* K$_2$CeO$_3$ [C2/m, No. 12]: r²SCAN + spin-orbit coupling valence spin splitting 0.00 meV, valence spin splitting coefficient α 0.00 eV Å, conduction spin splitting 0.00 meV, conduction spin splitting coefficient α 0.00 eV Å
* AgIBr [P-1]: r²SCAN + spin-orbit coupling valence spin splitting 0.00 meV, valence spin splitting coefficient α 0.00 eV Å, conduction spin splitting 0.00 meV, conduction spin splitting coefficient α 0.00 eV Å
* CsRbMoSe$_4$ [P2$_1$/m, No. 11]: r²SCAN + spin-orbit coupling valence spin splitting 0.00 meV, valence spin splitting coefficient α 0.00 eV Å, conduction spin splitting 0.00 meV, conduction spin splitting coefficient α 0.00 eV Å
* C$_{14}$H$_{15}$N$_5$S$_2$ [P-1, No. 2]: r²SCAN + spin-orbit coupling valence spin splitting 0.00 meV, valence spin splitting coefficient α 0.00 eV Å, conduction spin splitting 0.00 meV, conduction spin splitting coefficient α 0.00 eV Å
* RbAlTi$_2$O$_6$ [C2/c, No. 15]: r²SCAN + spin-orbit coupling valence spin splitting 0.00 meV, valence spin splitting coefficient α 0.00 eV Å, conduction spin splitting 0.00 meV, conduction spin splitting coefficient α 0.00 eV Å
* AgPbSeF [P4/nmm, No. 129]: r²SCAN + spin-orbit coupling valence spin splitting 0.00 meV, valence spin splitting coefficient α 0.00 eV Å, conduction spin splitting 0.00 meV, conduction spin splitting coefficient α 0.00 eV Å
* Al$_2$TeO$_6$ [Pnnm, No. 58]: r²SCAN + spin-orbit coupling valence spin splitting 0.00 meV, valence spin splitting coefficient α 0.00 eV Å, conduction spin splitting 0.00 meV, conduction spin splitting coefficient α 0.00 eV Å
* LaAt$_3$ [Cmcm, No. 63]: r²SCAN + spin-orbit coupling valence spin splitting 0.00 meV, valence spin splitting coefficient α 0.00 eV Å, conduction spin splitting 0.00 meV, conduction spin splitting coefficient α 0.00 eV Å